DFT results

| Compound | Symmetry | Case | Functional | Result |
|---|---|---|---|---|
| indium gallium zinc oxide (ZnInGaO$_4$) | #160 | P substituting for In, ordered host, defect in charge state +2 | r2SCAN | d_P–O (3 nearest O) 1.77 Å; k$_{stretch}$(P–O) for the 3 nearest O atoms 1.0 eV/Å²; P–O distance (4th to 6th nearest O atoms) 1.79 Å; P–O stretching force constant for the 4th to 6th nearest O atoms 0.0 eV/Å² |
| beta-Ga2O3 | C2/m | P on Ga's site, tetrahedral Ga site, charge +2 | HSE06 | d_P–O (2 nearest O) 1.54 Å; k$_{stretch}$(P–O) for the 2 nearest O atoms 29.0 eV/Å²; P–O distance (3rd to 4th nearest O atoms) 1.56 Å; P–O stretching force constant for the 3rd to 4th nearest O atoms 26.0 eV/Å² |
| monoclinic hafnium oxide | #14 | P substituting for Hf, relaxed off-site P configuration, +1 charge state | PBEsol | d(P–O) for the nearest O atom among the neighbours of P and of its original site 1.55 Å; P–O bond-stretching force constant (closest O atom among the neighbours of P and of its original site) 28.2 eV/Å²; phosphorus–oxygen separation (2nd–3rd closest O atoms neighbouring P or its initial position) 1.56 Å; spring constant for stretching between phosphorus and each of the 2nd through 3rd closest oxygen atoms adjacent to it or to its initial position 25.3 eV/Å²; phosphorus–oxygen separation for the 4th closest O in the combined coordination environment of P and its unrelaxed site 1.61 Å; stretching constant k(P–O) for the 4th nearest O among atoms neighboring P or its starting site 19.0 eV/Å² |
| bixbyite indium oxide | #206 | P substituting for In, indium site of C2 point symmetry, defect with charge +2 e | PBEsol | d_P–O (2 nearest O) 1.57 Å; k$_{stretch}$(P–O) for the 2 nearest O atoms 24.5 eV/Å²; P–O distance (3rd to 4th nearest O atoms) 1.60 Å; P–O stretching force constant for the 3rd to 4th nearest O atoms 19.1 eV/Å²; P–O distance (5th to 6th nearest O atoms) 2.82 Å; P–O stretching force constant for the 5th to 6th nearest O atoms -1.8 eV/Å² |